Simulation summary

- K4CdCl6 [R-3c], -1.5% biaxial strain in the (0001) plane: GW (G₀W₀@r2SCAN) theoretical energy gap 6.86 eV
- TaPt6Sn [P4/mmm]: DFT (r2SCAN) unit-cell parameter a 3.993 angstrom, c-axis lattice parameter 8.047 angstrom, density ρ 19.03 g/cm³, nearest-neighbor distance averaged over all atoms 2.776 angstrom, shortest center-to-vertex distance in the Sn coordination polyhedron 2.823 angstrom, longest Sn–neighbour distance in the first coordination sphere 2.909 angstrom
- K2HgSiTe4 [I-42m], -0.75% uniaxial strain along [001]: DFT (r2SCAN) (remark: doubtful) direction-averaged hole mass m_h (harmonic mean) 0.750 m_e
- Ti2PtSe6 [C2/m], 6 GPa: HSE06+D3(BJ) volume per atom 18.8 A^3/atom
- TiNb2Ru4Al [R3m], R3m-ordered, unlike-pair fraction 25%: DFT (r2SCAN) density ρ 9.312 g/cm³, nearest-neighbor distance averaged over all atoms 2.645 angstrom, unit-cell parameter a 4.367 angstrom, c-axis lattice parameter 43.07 angstrom
- ordered Ga0.2Al0.8N [I-4], +1% [110] uniaxial strain: DFT (PBEsol) c-axis lattice parameter 4.380 angstrom, density ρ 3.845 g/cm³, nearest-neighbor distance averaged over all atoms 1.900 angstrom, shortest center-to-vertex distance in the Ga coordination polyhedron 1.954 angstrom, longest Ga–neighbour distance in the first coordination sphere 1.957 angstrom, mean lateral strain ε_lat -0.296 %
- Pb2HfTiO6 [P4/mmm]: TASK threshold energy for strong absorption (10 per micrometer) 4.028 eV, 589 nm reflectivity 17.64 %, index of refraction at 589 nm 2.448, absorption index k at 589 nm 0.000, index of refraction at 193 nm 2.301, absorption index k at 193 nm 1.655
- SrScAgTe3 [Cmcm]: DFT (PBEsol) theoretical energy gap 0.27 eV
- Au2AgSn4 [R-3m], 3 GPa: rMS-RPBEl near-Fermi-level density of states (DOS, window half-width ≈ 0.2 eV) 0.382 states/eV per atom
- AuBSe2 [I-42d]: r2SCAN+D3(BJ)-ATM+SOC theoretical direct band gap 0.928 eV
- Pt4Fe4Ga [I4/mmm]: hybrid DFT (HSE06) volume per atom 14.2 A^3/atom
- CrCu5P [P4/mmm]: DFT (PBEsol) (remark: not the ground state) near-Fermi-level density of states (DOS, window half-width ≈ 0.2 eV) 0.551 states/eV per atom, spin polarization near the Fermi level 29.35 %, largest on-site spin moment 3.408 μ_B, orbital moment m_orb of the most strongly magnetic element -0.018 μ_B
- WNi4 [I4/m]: DFT (r2SCAN) unit-cell parameter a 5.688 angstrom, c-axis lattice parameter 3.518 angstrom, density ρ 12.21 g/cm³, nearest-neighbor distance averaged over all atoms 2.510 angstrom, shortest center-to-vertex distance in the W coordination polyhedron 2.520 angstrom, longest W–neighbour distance in the first coordination sphere 2.544 angstrom [measured: a = 5.73 Å (tI10)]
- LaNiCuSi2 [P4/nmm], (001) plane strained biaxially by +1%: DFT (r2SCAN) unit-cell parameter a 4.156 angstrom, c-axis lattice parameter 9.656 angstrom, density ρ 6.319 g/cm³, nearest-neighbor distance averaged over all atoms 2.543 angstrom, shortest center-to-vertex distance in the Cu coordination polyhedron 2.461 angstrom, longest Cu–neighbour distance in the first coordination sphere 2.461 angstrom
- krypton [Fm-3m]: rVV10 volume per atom 42.3 A^3/atom
- Ti6NiAl [Pm-3]: DFT (r2SCAN) Voigt-Reuss-Hill Poisson ratio ν_VRH 0.376, polycrystalline longitudinal elastic wave velocity v_l 5.893 km/s, speed of sound (shear waves, polycrystal) 2.630 km/s, Θ_D (elastic) 352.8 K
- Zn6S2Te3Se [P1], 4 GPa: DFT (r2SCAN) conduction-band effective mass 0.15 m_e
- Ag4Bi [C2/m]: hybrid DFT (HSE06) bulk modulus 74 GPa
- Cs3RbOBr2 [Immm]: DSH theoretical direct band gap 3.707 eV
- C7H9N [C2/c], 6 GPa: r2SCAN+rVV10 theoretical energy gap 3.34 eV
- ordered Cd0.2Zn0.8O [I4/mmm], (001) plane strained biaxially by -1%: DFT (PBEsol) volume per atom 10.5 A^3/atom
- C6H4F8N2O6 [P-1], -1.5% [100] uniaxial strain: PBE0 theoretical energy gap 7.11 eV
- BaLaSe2F [P4/nmm]: hybrid DFT (HSE06) theoretical direct band gap 1.000 eV
- Pb2FeMoO6 [P4/mmm]: PBEsol+DMFT theoretical energy gap 0.00 eV